First-principles data

According to r²SCAN, Sr4Ag3Ga (Pmm2) has a plasma frequency of 3.05 eV, a rms Fermi velocity of 4.04 ×10⁵ m/s, a resistivity times mean free path of 24.0 ×10⁻¹⁶ Ω m², a lowest plasma frequency of 2.33 eV, a highest plasma frequency of 3.45 eV and a resistivity times mean free path along best axis of 19.4 ×10⁻¹⁶ Ω m².
According to r²SCAN+U, orthorhombic NaTiF₄ (Pbcn, orthorhombic) has an energy above hull of 0.0 meV/atom and a density of 3.08 g/cm³.